First-principles data

With r²SCAN shifted to the HSE06 gap, we obtain for LiAgGeO3 (space group Pnma) a calculated onset above band gap of 1.11 eV, an onset of direct absorption at 10 per μm of 4.53 eV, a direct absorption at 589 nm of 0.00 per μm and an efficiency of an ideal solar cell 0.5 μm thick by direct absorption of 0.8 %.

Calculations on Cs2PaSeI5 (space group I4mm) with r²SCAN shifted to the HSE06 gap with spin–orbit coupling yield a calculated onset above band gap of 0.17 eV, an onset of direct absorption at 10 per μm of 3.29 eV, a direct absorption at 589 nm of 0.00 per μm and an efficiency of an ideal solar cell 0.5 μm thick by direct absorption of 11.3 %.

Calculations on PbAc2I2 (space group R-3m, no. 166) with r²SCAN+rVV10 shifted to the HSE06 gap yield a calculated onset above band gap of 0.15 eV, an onset of direct absorption at 10 per μm of 0.91 eV, a direct absorption at 589 nm of 21 per μm and an efficiency of an ideal solar cell 0.5 μm thick by direct absorption of 21.3 %.

With r²SCAN shifted to the HSE06 gap with spin–orbit coupling, we obtain for Rb3NaAu2Bi2 (space group Pm, no. 6) a calculated onset above band gap of 0.51 eV, an onset of direct absorption at 10 per μm of 1.67 eV, a direct absorption at 589 nm of 29 per μm and an efficiency of an ideal solar cell 0.5 μm thick by direct absorption of 18.0 %.

Calculations on Cs2SrCo3F12 (space group C2/m, no. 12) with r²SCAN+U shifted to the HSE06 gap yield a calculated onset above band gap of 0.01 eV, an onset of direct absorption at 10 per μm of 4.72 eV, a direct absorption at 589 nm of 0.00 per μm and an efficiency of an ideal solar cell 0.5 μm thick by direct absorption of 11.1 %.

Calculations on Fe2GeI8 (space group C2/m, no. 12) with r²SCAN+U+rVV10 shifted to the HSE06 gap yield a calculated onset above band gap of 0.03 eV, an onset of direct absorption at 10 per μm of 2.02 eV, a direct absorption at 589 nm of 12 per μm and an efficiency of an ideal solar cell 0.5 μm thick by direct absorption of 27.4 %.

With r²SCAN+rVV10 shifted to the HSE06 gap, we obtain for AsTeS2 (space group P1) a calculated onset above band gap of 0.08 eV, an onset of direct absorption at 10 per μm of 1.83 eV and an efficiency of an ideal solar cell 0.5 μm thick by direct absorption of 28.7 %.

With r²SCAN shifted to the HSE06 gap, we obtain for RhGeTe (space group P21/c, no. 14) a calculated onset above band gap of 0.35 eV, an onset of direct absorption at 10 per μm of 1.27 eV, a direct absorption at 589 nm of 37 per μm and an efficiency of an ideal solar cell 0.5 μm thick by direct absorption of 17.3 %.

With r²SCAN+rVV10 shifted to the HSE06 gap, we obtain for PtSe2 (platinum(IV) selenide) (space group R-3m, no. 166) a calculated onset above band gap of 0.67 eV, an onset of direct absorption at 10 per μm of 1.56 eV, a direct absorption at 589 nm of 49 per μm and an efficiency of an ideal solar cell 0.5 μm thick by direct absorption of 6.9 %.

Calculations on Li5AmO6 (space group C2/m) with r²SCAN shifted to the HSE06 gap yield a calculated onset above band gap of 0.19 eV, an onset of direct absorption at 10 per μm of 3.10 eV, a direct absorption at 589 nm of 0.57 per μm and an efficiency of an ideal solar cell 0.5 μm thick by direct absorption of 15.3 %.

Calculations on Rb2NbBr5Cl (space group I4mm, no. 107) with r²SCAN+rVV10 shifted to the HSE06 gap yield a calculated onset above band gap of 0.26 eV, an onset of direct absorption at 10 per μm of 3.01 eV, a direct absorption at 589 nm of 0.084 per μm and an efficiency of an ideal solar cell 0.5 μm thick by direct absorption of 6.0 %.

Calculations on Ba2(O2)F6 (space group P-1, no. 2) with r²SCAN shifted to the HSE06 gap yield a calculated onset above band gap of 0.00 eV, an onset of direct absorption at 10 per μm of 2.32 eV, a direct absorption at 589 nm of 0.00 per μm and an efficiency of an ideal solar cell 0.5 μm thick by direct absorption of 16.3 %.

Calculations on RbYbI3 (space group Pnma, no. 62) with r²SCAN shifted to the HSE06 gap with spin–orbit coupling yield a calculated onset above band gap of 0.00 eV, an onset of direct absorption at 10 per μm of 3.33 eV, a direct absorption at 589 nm of 0.00 per μm and an efficiency of an ideal solar cell 0.5 μm thick by direct absorption of 10.1 %.

With r²SCAN+rVV10 shifted to the HSE06 gap, we obtain for KSnBi (space group P63mc, no. 186) a calculated onset above band gap of 0.11 eV, an onset of direct absorption at 10 per μm of 1.40 eV, a direct absorption at 589 nm of 42 per μm and an efficiency of an ideal solar cell 0.5 μm thick by direct absorption of 0.4 %.

Calculations on Mg2CrN3 (space group Cmc21, no. 36) with r²SCAN shifted to the HSE06 gap yield a calculated onset above band gap of 0.05 eV, an onset of direct absorption at 10 per μm of 2.23 eV, a direct absorption at 589 nm of 6.7 per μm and an efficiency of an ideal solar cell 0.5 μm thick by direct absorption of 26.5 %.

Calculations on RbLiHfSe3 (space group P21/m, no. 11) with r²SCAN+rVV10 shifted to the HSE06 gap yield a calculated onset above band gap of 0.33 eV, an onset of direct absorption at 10 per μm of 3.18 eV, a direct absorption at 589 nm of 0.42 per μm and an efficiency of an ideal solar cell 0.5 μm thick by direct absorption of 16.7 %.